DFT results

At the r2SCAN+rVV10 level, VRh2 (Cmcm) (partner: Cu(111), face: (0 0 1)) shows a Wad on Cu(111) (r²SCAN+rVV10) of 4.12 J/m².